First-principles data

Ag$_3$TlZrS$_4$ (space group P$\bar{4}$3m, No. 215), -0.5% biaxial strain parallel to (001) by HSE06 (remark: doubtful) → conduction-band effective mass 0.64 m₀
Ba$_3$Mg$_4$Zn$_2$Sb$_6$ (space group P31m, No. 157), -2.4% [11$\bar{2}$0] uniaxial strain by HSE06 → conduction-band effective mass 0.30 m₀
Ca$_2$AgCuS$_2$F$_2$ (space group P$\bar{4}$m2, No. 115) by optB88-vdW → conduction-band effective mass 0.36 m₀
MgCdHg2Te4 (space group R3m) by r²SCAN → conduction-band effective mass 0.04 m₀
15R-SiC (space group R3m), +0.8% uniaxial strain along [1-100] by OFR2 → conduction-band effective mass 0.35 m₀ [measured: unstrained SiC (15R, R3m): electron mass = 1 m_e]
alpha-V2O5 (space group Pmmn) by PBEsol → conduction-band effective mass 2.67 m₀
C4H9NO2Se (space group P-1) by rVV10 (remark: doubtful) → conduction-band effective mass 2.21 m₀
K$_3$TeO$_3$F$_3$ (space group R3, No. 146), -1.5% biaxial strain parallel to (0001) by HSE06 → conduction-band effective mass 0.68 m₀
Cu$_2$Ga$_4$S$_6$IBr (space group P1, No. 1), at 4.5 GPa by PBEsol → conduction-band effective mass 0.23 m₀
C4H5BrClN3 (space group P-1), at 1 GPa by rVV10 (remark: doubtful) → conduction-band effective mass 4.07 m₀
Al$_4$Se$_4$TeS (space group Pmm2, No. 25), +3% biaxial (100) strain at constant perpendicular cell length by PBEsol → conduction-band effective mass 0.23 m₀
InAl$_4$P$_2$As$_3$ (space group Imm2, No. 44) by OFR2 → conduction-band effective mass 0.35 m₀
C$_{14}$H$_{12}$O$_8$S$_4$ (space group P$\bar{1}$, No. 2), at 1.5 GPa by r2SCAN+D3(BJ) (remark: doubtful) → conduction-band effective mass 3.24 m₀
Ba2HfGeO6 (space group P4/mmm) by PBEsol → conduction-band effective mass 0.29 m₀
Rb$_2$TaNbO$_6$ (space group Imm2, No. 44), shear strain of +3.38% between the [010] and [100] directions by HSE06 → conduction-band effective mass 0.56 m₀
SrAg$_2$C$_2$O$_6$ (space group P$\bar{3}$, No. 147) by MGGAC → conduction-band effective mass 0.66 m₀
LiNbO3-type ZnSnO$_3$ (space group R3c, No. 161), +1.5% biaxial strain parallel to (11$\bar{2}$0) by r²SCAN → conduction-band effective mass 0.21 m₀
C4O2Se4 (space group P21/c), +1.5% biaxial strain in the (010) plane, other dimensions held by HSE06+D3 → conduction-band effective mass 2.43 m₀
BeMg$_3$S$_4$ (space group I$\bar{4}$2m, No. 121) by HSE06 → conduction-band effective mass 0.42 m₀
POF (space group P2$_1$, No. 4) by r2SCAN+D3(BJ) (remark: doubtful) → conduction-band effective mass 1.68 m₀
MgZn$_5$S$_4$Se$_2$ (space group P3m1, No. 156), at 4 GPa by r2SCAN+D4 → conduction-band effective mass 0.19 m₀
C$_2$N$_2$O$_6$Se$_2$ (space group C2/c, No. 15) by rVV10 → conduction-band effective mass 0.83 m₀
C$_9$H$_{14}$Cl$_6$N$_2$O$_4$ (space group P2$_1$, No. 4) by rVV10 → conduction-band effective mass 2.70 m₀
Zn$_3$HgSSe$_3$ (space group Pm, No. 6) by LMBJ → conduction-band effective mass 0.19 m₀